Calculated properties

According to RPBE//rev-vdW-DF2, the reaction Mo((CH3)3CN)2(N(CH3)2)2* → Mo((CH3)3CN)2(N(CH3)2)* + N(CH3)2* on Mo/Si-terminated tetragonal MoSi2(110) (remark: this method puts whole depositions too far uphill) has a reaction energy with each species adsorbed separately of -1.50 eV.